Simulation summary

formula; symmetry; functional; remark; energy of mixing from Ga2Se5 and Ga2S5 in the C2/m structure [meV/atom]
Ga2Se3S2; Cm, #8; HSE06+D3(BJ); doubtful: the cell and its end members may not have kept one structure; 38.42